## polar o-phase (Pca21) HfO2 (101) film with 8 layers of metal ions and vacuum on both sides, polar axis c, with 3 × (O added as a peroxide) on each face per 36 Å² cell
r²SCAN+rVV10 results
remark: not checked against measurements; it may have no barrier to the lower form; only metastable
vacuum level at the polarization's positive face minus that at its negative face: -2.88 eV
change in ionisation energy from the bare film (from the bulk band edge, mean of both faces): 1.21 eV